We ran r2SCAN on tetragonal GaIrTiSc (P4mm, #99) and found that its Ga 4s orbital occupancy per atom is 1.2, its EF-referenced center of mass of the occupied Ga 4s partial DOS is -7.15 eV, its Ga 4p orbital occupancy per atom is 2.5 and its EF-referenced center of mass of the occupied Ga 4p partial DOS is -3.24 eV.

We ran r2SCAN on tetragonal ordered CaPd2As1.5P0.5 (P-4m2, #115) and found that its Pd 4d orbital occupancy per atom is 9.3, its EF-referenced center of mass of the occupied Pd 4d partial DOS is -3.59 eV, its As 4s orbital occupancy per atom is 1.7, its EF-referenced center of mass of the occupied As 4s partial DOS is -11.45 eV, its As 4p orbital occupancy per atom is 3.8 and its EF-referenced center of mass of the occupied As 4p partial DOS is -3.73 eV.

When cubic Sc2YLa (Fm-3m, #225) is calculated with r2SCAN, the Sc 3d orbital occupancy per atom is 1.6 and the EF-referenced center of mass of the occupied Sc 3d partial DOS is -0.83 eV.

We ran r2SCAN on hexagonal InNi2Si (P6_3/mmc, #194) and found that its Ni 3d orbital occupancy per atom is 8.9, its EF-referenced center of mass of the occupied Ni 3d partial DOS is -2.40 eV, its In 5s orbital occupancy per atom is 1.1, its EF-referenced center of mass of the occupied In 5s partial DOS is -6.54 eV, its In 5p orbital occupancy per atom is 2.3 and its EF-referenced center of mass of the occupied In 5p partial DOS is -4.22 eV.

We ran r2SCAN+rVV10 on rhombohedral Tl3KRb4Br8 (R-3m, #166) and found that its Rb 4p orbital occupancy per atom is 6.0, its mean energy of the filled rubidium 4p states measured from the valence band edge is -9.42 eV, its K 3p orbital occupancy per atom is 6.0, its mean energy of the filled potassium 3p states measured from the valence band edge is -12.13 eV, its Tl 6s orbital occupancy per atom is 2.0 and its mean energy of the filled thallium 6s states measured from the valence band edge is -3.19 eV.

We ran r2SCAN on orthorhombic In4PdIrBa2 (Amm2, #38) and found that its Ba 5p orbital occupancy per atom is 5.9, its EF-referenced center of mass of the occupied Ba 5p partial DOS is -13.80 eV, its Ir 5d orbital occupancy per atom is 8.3, its EF-referenced center of mass of the occupied Ir 5d partial DOS is -2.08 eV, its Pd 4d orbital occupancy per atom is 9.4 and its EF-referenced center of mass of the occupied Pd 4d partial DOS is -3.10 eV.

We ran r2SCAN on Ba3PdSn2O9 (P-3m1) and found that its Ba 5p orbital occupancy per atom is 5.9, its mean energy of the filled barium 5p states measured from the valence band edge is -10.29 eV, its Pd 4d orbital occupancy per atom is 7.9, its mean energy of the filled palladium 4d states measured from the valence band edge is -3.50 eV, its Sn 5s orbital occupancy per atom is 0.6 and its mean energy of the filled tin 5s states measured from the valence band edge is -7.05 eV.

When tetragonal MnNdAsO (P4/nmm, #129) is calculated with r2SCAN, the As 4p orbital occupancy per atom is 4.3, the mean energy of the filled arsenic 4p states measured from the valence band edge is -2.71 eV, the O 2p orbital occupancy per atom is 4.8 and the mean energy of the filled oxygen 2p states measured from the valence band edge is -3.83 eV.

We ran r2SCAN on tetragonal Ga10NiCoSc2 (P4/mmm, #123) and found that its Sc 3d orbital occupancy per atom is 2.1, its EF-referenced center of mass of the occupied Sc 3d partial DOS is -2.56 eV, its Co 3d orbital occupancy per atom is 8.0, its EF-referenced center of mass of the occupied Co 3d partial DOS is -1.95 eV, its Ni 3d orbital occupancy per atom is 8.9 and its EF-referenced center of mass of the occupied Ni 3d partial DOS is -2.79 eV.

When monoclinic InRuLa3 (P2_1/m, #11) is calculated with r2SCAN, the In 5s orbital occupancy per atom is 1.2, the EF-referenced center of mass of the occupied In 5s partial DOS is -5.45 eV, the In 5p orbital occupancy per atom is 2.3 and the EF-referenced center of mass of the occupied In 5p partial DOS is -1.34 eV.

When orthorhombic In3IrLa (Pnma, #62) is calculated with r2SCAN, the La 5d orbital occupancy per atom is 2.1, the EF-referenced center of mass of the occupied La 5d partial DOS is -2.27 eV, the La 4f orbital occupancy per atom is 0.2, the EF-referenced center of mass of the occupied La 4f partial DOS is -1.38 eV, the Ir 5d orbital occupancy per atom is 8.1 and the EF-referenced center of mass of the occupied Ir 5d partial DOS is -2.51 eV.

When Ca8CuSn2 (C2/m) is calculated with r2SCAN, the Cu 3d orbital occupancy per atom is 9.9, the EF-referenced center of mass of the occupied Cu 3d partial DOS is -2.81 eV, the Sn 5s orbital occupancy per atom is 1.7, the EF-referenced center of mass of the occupied Sn 5s partial DOS is -7.44 eV, the Sn 5p orbital occupancy per atom is 4.5 and the EF-referenced center of mass of the occupied Sn 5p partial DOS is -1.99 eV.

We ran r2SCAN on tetragonal PdCoLa2N (P4/mmm, #123) and found that its La 5d orbital occupancy per atom is 2.0, its EF-referenced center of mass of the occupied La 5d partial DOS is -2.37 eV, its La 4f orbital occupancy per atom is 0.2, its EF-referenced center of mass of the occupied La 4f partial DOS is -2.14 eV, its Co 3d orbital occupancy per atom is 7.6 and its EF-referenced center of mass of the occupied Co 3d partial DOS is -2.13 eV.

We ran r2SCAN on cubic Al16Rh7Sc6 (Fm-3m, #225) and found that its Sc 3d orbital occupancy per atom is 1.8, its EF-referenced center of mass of the occupied Sc 3d partial DOS is -1.91 eV, its Rh 4d orbital occupancy per atom is 8.5, its EF-referenced center of mass of the occupied Rh 4d partial DOS is -3.30 eV, its Al 3p orbital occupancy per atom is 2.3 and its EF-referenced center of mass of the occupied Al 3p partial DOS is -3.76 eV.

When cubic Ba2ScCmO6 (Fm-3m, #225) is calculated with r2SCAN, the Cm 5f electron count per atom (filled states) is 6.8, the mean energy of the occupied curium 5f states measured from EF is -2.47 eV, the O 2p orbital occupancy per atom is 4.9 and the EF-referenced center of mass of the occupied O 2p partial DOS is -2.60 eV.

When monoclinic ordered Rb0.5Na0.5MgBr3 (C2/c, #15) is calculated with r2SCAN+rVV10, the Rb 4p orbital occupancy per atom is 6.0, the mean energy of the filled rubidium 4p states measured from the valence band edge is -9.02 eV, the Br 4p orbital occupancy per atom is 5.8 and the mean energy of the filled bromine 4p states measured from the valence band edge is -1.35 eV.

We ran r2SCAN+rVV10 on monoclinic Cu2Se (C2/m, #12) and found that its Cu 3d orbital occupancy per atom is 9.8, its EF-referenced center of mass of the occupied Cu 3d partial DOS is -2.91 eV, its Se 4p orbital occupancy per atom is 4.7 and its EF-referenced center of mass of the occupied Se 4p partial DOS is -4.01 eV.

We ran r2SCAN on orthorhombic Ga7Pd2Sc3 (Cmmm, #65) and found that its Sc 3d orbital occupancy per atom is 1.8, its EF-referenced center of mass of the occupied Sc 3d partial DOS is -1.84 eV, its Pd 4d orbital occupancy per atom is 9.2, its EF-referenced center of mass of the occupied Pd 4d partial DOS is -3.92 eV, its Ga 4s orbital occupancy per atom is 1.1 and its EF-referenced center of mass of the occupied Ga 4s partial DOS is -6.75 eV.

When hexagonal In3CuNi2Mg3 (P-62m, #189) is calculated with r2SCAN, the Ni 3d orbital occupancy per atom is 9.0, the EF-referenced center of mass of the occupied Ni 3d partial DOS is -1.56 eV, the Cu 3d orbital occupancy per atom is 9.8, the EF-referenced center of mass of the occupied Cu 3d partial DOS is -3.51 eV, the In 5s orbital occupancy per atom is 1.4 and the EF-referenced center of mass of the occupied In 5s partial DOS is -5.97 eV.

We ran r2SCAN on orthorhombic WGdB4 (Pbam, #55) and found that its Gd 5d orbital occupancy per atom is 2.1, its mean energy of the filled gadolinium 5d states measured from the valence band edge is -3.89 eV, its Gd 4f orbital occupancy per atom is 7.1, its mean energy of the filled gadolinium 4f states measured from the valence band edge is -4.51 eV, its W 5d orbital occupancy per atom is 4.7 and its mean energy of the filled tungsten 5d states measured from the valence band edge is -3.37 eV.

When monoclinic CeRbSiS4 (P2_1, #4) is calculated with r2SCAN+rVV10, the Rb 4p orbital occupancy per atom is 6.0, the mean energy of the filled rubidium 4p states measured from the valence band edge is -11.34 eV, the Ce 5d orbital occupancy per atom is 1.7, the Ce 4f orbital occupancy per atom is 1.2, the mean energy of the filled cerium 4f states measured from the valence band edge is -0.30 eV and the Si 3p orbital occupancy per atom is 2.2.

When cubic ZnLi6I8 (Fm-3m, #225) is calculated with r2SCAN+rVV10, the Zn 3d orbital occupancy per atom is 10, the mean energy of the filled zinc 3d states measured from the valence band edge is -6.03 eV, the I 5p orbital occupancy per atom is 5.6 and the mean energy of the filled iodine 5p states measured from the valence band edge is -1.45 eV.

We ran r2SCAN on tetragonal Pb2EuCa (P4/mmm, #123) and found that its Eu 5d orbital occupancy per atom is 1.7, its EF-referenced center of mass of the occupied Eu 5d partial DOS is -2.77 eV, its Eu 4f orbital occupancy per atom is 6.9, its EF-referenced center of mass of the occupied Eu 4f partial DOS is -0.57 eV, its Pb 6s orbital occupancy per atom is 1.6 and its EF-referenced center of mass of the occupied Pb 6s partial DOS is -8.58 eV.

When monoclinic RhTi2Ge2 (C2/m, #12) is calculated with r2SCAN, the Ti 3d orbital occupancy per atom is 2.9, the EF-referenced center of mass of the occupied Ti 3d partial DOS is -1.83 eV, the Rh 4d orbital occupancy per atom is 8.4, the EF-referenced center of mass of the occupied Rh 4d partial DOS is -3.28 eV, the Ge 4s orbital occupancy per atom is 1.3 and the EF-referenced center of mass of the occupied Ge 4s partial DOS is -9.56 eV.